Simulation summary

β-VO(PO4) (space group Pnma), temperature: 300; HSE06; maximum directional lattice thermal conductivity κ_lat at T = 300 K (BTE with HSE06 force constants) 7.85 W m⁻¹ K⁻¹; isotropic average of κl at 300 K in the absence of isotopic disorder (HSE06 Boltzmann transport calculation) 4.18 W m⁻¹ K⁻¹; fractional four-phonon scattering rate Γ4/Γ_tot of heat-carrying phonons at 300 K from the HSE06 Boltzmann transport equation (BTE) 18.0 %; MFP below which phonons contribute 50% of κ_lat at 300 K (HSE06, BTE) 10.4 nm; aa component of the lattice thermal conductivity tensor at 300 K (phonon Boltzmann equation, DFT-HSE06) 2.07 W m⁻¹ K⁻¹; κ_lat along the b axis at 300 K from the phonon Boltzmann equation in HSE06 7.85 W m⁻¹ K⁻¹
AlIn2Li2Ge2As (space group Imm2, orthorhombic), gap: HSE06, wavelength: 365, period: 100, width: 30, height: 150; r2SCAN with the gap of HSE06, with independent particles; refractive index n of the film at 365 nm 4.09; film extinction coefficient at 365 nm 2.42